Simulation summary

| Compound | System | Functional | Remark | Ea(molecular desorption, 250 °C) in the Arrhenius rate law [eV] | log10 of the molecular desorption rate constant in s⁻¹ at 150 °C | log10 of the molecular desorption rate constant in s⁻¹ at 250 °C | log10 of the molecular desorption rate constant in s⁻¹ at 350 °C |
|---|---|---|---|---|---|---|---|
| OH-terminated amorphous SiO2 (4.1 OH nm⁻²) | trimethylaluminium adsorbed on a full inhibitor layer of (dimethylamino)trimethylsilane (bound by SiMe3(NMe2) + H* → SiC3H9* + C2H7N; 2.8 per nm²), less one molecule per cell,, 1.45 nm² periodic slab model | transition-state theory on ωB97M-V//r2SCAN+rVV10 | not checked against measurements; one patch of a glass that a learned potential made; the slab has a lower form; with estimated vibrations | 0.92 | 8.2 | 10.3 | 11.7 |
| bare Ru(0001) | RuO4 adsorbed on a full inhibitor layer of C6H6 (bound by C6H6 → C6H6*; 2.5 per nm²), less one molecule per cell,, 1.57 nm² cell | transition-state theory on optB88-vdW//r2SCAN+rVV10 | not checked against measurements; with estimated vibrations | 4.35 | -34.1 | -24.2 | -17.5 |